Computed values

methylated amorphous SiO2 (a model of SiOCH), with 2.8 Si-CH3 and 1.4 OH per nm², reaction O-H* + BCl3 → O-BCl2* + HCl, 1.45 nm² cell | r²SCAN+rVV10 (remark: one patch of a glass that a learned potential made; the slab may have a lower form) | length of the new B-O bond in the product: 1.33 Å